First-principles data

Within PET-OMat-S (machine-learned potential), ScGa2N3 [Imm2] (remark: without LO-TO splitting) is found to have a highest Γ-point phonon frequency of 608 cm^-1.

CuAuCdGeS3Te [P1] was studied in PBEsol (remark: without LO-TO splitting), where its highest Γ-point phonon frequency equals 348 cm^-1.

Zr2S3Te [P3m1] (on the lattice of Pt2S3Te) was studied in rVV10 (remark: without LO-TO splitting), where its highest Γ-point phonon frequency equals 352 cm^-1.

Within r2SCAN+rVV10, ZrV2S2Se4 [C2/m] (remark: without LO-TO splitting) is found to have a highest Γ-point phonon frequency of 363 cm^-1.

Within PBEsol, Ca3CuAl3Ge2 [P-62m] (remark: without LO-TO splitting) is found to have a highest Γ-point phonon frequency of 308 cm^-1.

Within r2SCAN, Ga2AlAs3 [P63mc] (remark: without LO-TO splitting) is found to have a highest Γ-point phonon frequency of 383 cm^-1.

Within SevenNet-l3i5 (machine-learned potential), Ag2GeSiSe4 [Fmm2] (remark: without LO-TO splitting) is found to have a highest Γ-point phonon frequency of 386 cm^-1.

Sc2S3 [Immm] (constrained to the Sc2Se3 lattice) was studied in PBEsol (remark: without LO-TO splitting), where its highest Γ-point phonon frequency equals 300 cm^-1.

Within HSE06+D3, ScI3 [R-3] (remark: without LO-TO splitting) is found to have a highest Γ-point phonon frequency of 261 cm^-1.

CaSnF6 [P312] (at 16 GPa) was studied in r2SCAN (remark: without LO-TO splitting), where its highest Γ-point phonon frequency equals 661 cm^-1.

Within PBEsol, Sr2Al2Si2PN5 [P1] (remark: without LO-TO splitting) is found to have a highest Γ-point phonon frequency of 950 cm^-1.

SrZn3 [R-3m] was studied in PET-OMat-S (machine-learned potential) (remark: without LO-TO splitting), where its highest Γ-point phonon frequency equals 186 cm^-1.

Within r2SCAN, Al4As3Bi [P-43m] (constrained to the Ga4As3Bi lattice) (remark: without LO-TO splitting) is found to have a highest Γ-point phonon frequency of 388 cm^-1.

Within r2SCAN, SrYScTe4 [P2/m] (under biaxial strain of +2.4% in the (001) plane, other dimensions fixed) (remark: without LO-TO splitting) is found to have a highest Γ-point phonon frequency of 212 cm^-1.

Within PBEsol, Li2MgSiSe3S [P1] (constrained to the Li2MgGeSe3S lattice) (remark: without LO-TO splitting) is found to have a highest Γ-point phonon frequency of 472 cm^-1.

CdZn3Hg2S5Se [Cm] (under biaxial strain of +3.6% in the (001) plane, other dimensions fixed) was studied in PET-MAD-S 1.6+D3(BJ) (machine-learned potential) (remark: without LO-TO splitting), where its highest Γ-point phonon frequency equals 297 cm^-1.